Calculated properties

underdense amorphous InGaZnO4 of density 4.75 g/cm³, O atom (neighbours Ga at 1.82 Å (which has 4 O), In at 2.09 Å (4 O), In at 2.13 Å (3 O); 3.35 Å from the defect) at an O vacancy holding one H (charge -1; as H on metal; the missing O was bonded to 1 In, 1 Ga and 1 Zn; nearest metals In at 2.0 Å, Zn at 2.0 Å, Ga at 2.0 Å, Ga at 3.0 Å and Zn at 3.7 Å) by HSE06 on r2SCAN geometries (remark: such values missed their lab check; a learned potential made the glass; it may ionize in a larger cell; metals trap two of the electrons, and in HSE06 such forms are almost never as stable as charge +1) => nuclear quadrupole coupling constant C_Q of ¹⁷O 4.35 MHz, quadrupole asymmetry parameter η 0.36